Compound & Case & Theory & Remark & Axial ¹⁹⁵Pt hyperfine coupling b (A∥ = a + 2b) [MHz] \\
\hline
magnesia & Pt_Mg, charge -1, spin 1/2, about D4h symmetry, nucleus: Pt with 6 O at 2.24 to 2.45 Å, part of the defect and with the most spin & r2SCAN on HSE06 geometries & transition-metal guests' couplings missed their lab check; the orbital term is left out, and may be large; in a test radical the isotropic part was over 25% off the all-electron value & -259 \\
aluminium nitride & Pt_Al, charge -2, spin 1/2, about C1 symmetry, nucleus: Pt with 3 N at 2.06 to 2.18 Å, part of the defect and with the most spin & PBEsol on HSE06 geometries & transition-metal guests' couplings missed their lab check; the orbital term is left out, and may be large & -257 \\